DFT results

At the LDA level, triclinic LaSeO3F in P-1 shows a reciprocal of the direction-averaged inverse hole effective mass of 2.278 m_0.
According to PBEsol+DMFT, a slab model of the (100) surface of WRh2Co (t_film ≈ 8 Å, surface ∥ parent {0001}_hex) has a largest paramagnetic-state d-shell local moment at long times of 0.627 μ_B, a largest instantaneous d-shell moment m_inst of 1.574 μ_B and a quasiparticle mass enhancement 1/Z of 1.586.
According to optB88-vdW, substitutional bismuth on the antimony site (Bi_Sb) in trigonal Hf6IrSb2 in P31m (1 in every 6 substituted) (remark: doubtful: it includes the strain energy of another functional's geometry) has a substitutional energy of 1.00 eV.
According to HSE12s+SOC, trigonal GaBNP in P3m1 has a calculated lowest direct band-gap energy E_dir of 1.417 eV.
According to r2SCAN, Y3LuSc4In2N10 in C2 (remark: doubtful) has an electron band mass of 0.42 m_0.
At the r2SCAN level, substitutional hafnium on the titanium site (Hf_Ti) in rhombohedral Ti2InS in R-3m (1 in every 14 substituted) shows an average DOS within approximately ±0.4 eV of the Fermi level of 0.786 states/eV per atom.
According to r2SCAN+rVV10, substitutional sulfur on the nitrogen site (S_N) in monoclinic Ga6NP2As3 in Pm (1 in every 4 substituted) has a substitutional energy of -1.82 eV.
According to r2SCAN, monoclinic Ag2CdSiS3Te in Cm has an electron band mass of 0.19 m_0.
At the rSCAN level, a 2D slab of tetragonal PbFAt in P4/nmm (2 layers thick) shows an electron affinity χ of 4.22 eV.
At the rev-vdW-DF2 level, a 2D slab of rhombohedral FePbO3 in R-3 (1L) (remark: doubtful) shows a work function φ of 3.63 eV.
At the r2SCAN level, the (110) facet of monoclinic Hf2Zr2N3 in C2/m (t_film = 9.2 Å) shows an average DOS within approximately ±0.2 eV of the Fermi level of 0.526 states/eV per atom.
At the r2SCAN level, W substituting for Nb (site 1 of 2) in Ti3Nb2VN6 in Pmm2 (1 in 8) shows a length of lattice vector a of 3.018 Å, a b of 4.287 Å, a c of 9.125 Å, a doped-site bond distance d_avg, averaged over the 6 nearest neighbours of 2.168 Å and a per-atom volume change ΔV/V0 of 0.549 %.
According to r2SCAN, Co2CuAg3Al4 in Amm2 has a volume per atom of 14.9 Å3/atom.
According to AM05, substitutional lead on the iron site (Pb_Fe) (next to 8 Fe) in cubic Fe11Si5 in Pm-3m (1 in every 22 substituted) (remark: doubtful: it includes the strain energy of another functional's geometry) has a substitutional energy of 3.76 eV.
According to r2SCAN+D3(BJ)-ATM+SOC, substitutional tantalum on the scandium site (Ta_Sc) (site 1 of 2) in hexagonal Sc4InSnC2 in P-6m2 (1 in every 16 substituted) has an average DOS within approximately ±0.4 eV of the Fermi level of 0.391 states/eV per atom.
According to PET-OMAD-S (machine-learned potential), the (11-20) facet of rhombohedral La2CuSi in R3m (t_film = 8.4 Å) has a surface energy of 0.96 J m⁻².
According to HISS, a neutral aluminum-on-cobalt antisite (Al_Co) in cubic MoCo2Al in Fm-3m (cell size N_atoms = 32) has an average DOS within approximately ±0.4 eV of the Fermi level of 0.316 states/eV per atom, an electron spin polarization in an energy window around EF of 61.59 %, a net spin magnetic moment per cell of 24.66 μ_B and a largest single-site spin moment (m_max) of 1.844 μ_B.
At the PBEsol level, neutral interstitial hydrogen (H_i) in monoclinic In4PAs3 in Pm (cell size N_atoms = 32) shows a calculated energy separation between the highest filled and lowest empty states of 0.000 eV.
At the r2SCAN level, a neutral nickel-on-aluminum antisite (Ni_Al) in tetragonal Rh2NiAl in P4/mmm (cell size N_atoms = 32) shows a mean outward displacement of first-shell atoms from the defect site of 0.002 Å and a largest atomic shift in the host crystal of 0.025 Å.
At the r2SCAN+D3(BJ) level, Zr4NbC5 in I4/mmm shows an average DOS within approximately ±0.4 eV of the Fermi level of 0.204 states/eV per atom.
At the PET-MAD-S 1.6 (machine-learned potential) level, orthorhombic SnSi4C2Ge3 in Imm2 shows a formation energy from the elements of 0.28 eV/atom.
According to rSCAN, tetragonal bismuth(III) oxychloride has a calculated lowest direct band-gap energy E_dir of 3.427 eV. Experiment gives BiOCl (P4/nmm) a smallest direct gap of 3.5 eV (298 K, optical absorption).
At the rSCAN level, Ca3FeO4 in Pm-3m shows a largest single-site spin moment (m_max) of 3.663 μ_B.
At the HSE06 level, Li substituting for Zn (8-fold site) in Ca3Zn4 in C2/m (1 in 20) shows a substitutional energy of 0.45 eV.
At the HSE06 level, CsPbTlBr6 in P312 shows a volume per atom of 44.5 Å3/atom.
According to r2SCAN, the (010) facet of orthorhombic LaCrS3 in Pnma (t_film = 7.5 Å) has a total magnetic moment per atom of 0.60 μ_B/atom.
At the r2SCAN level, monoclinic Ag4TeSeS4 in Cm shows an average distance from Se to its 6 nearest neighbors of 2.762 Å and an average distance from S to its 6 nearest neighbors of 2.704 Å.
According to PBEsol, the (010) surface of Mg5VRh6 in Cmmm (6.5 Å film) has an average DOS within approximately ±0.2 eV of the Fermi level of 0.620 states/eV per atom.
At the WC level, NbNiSi2 in P4/nmm shows a total magnetic moment per atom of 0.01 μ_B/atom.
At the r2SCAN+SOC level, the (110) facet of chalcopyrite-ordered InGaAs2 (t_film = 12.5 Å) (remark: doubtful: it includes the strain energy of another functional's geometry) shows a surface energy of 0.64 J m⁻².
According to r2SCAN+D4, CsK2I2Br in Cmmm has a volume per atom of 47.1 Å3/atom.
At the HISS level, monoclinic Hf3ZrS2Se6 in Pm shows a calculated band gap of 1.49 eV.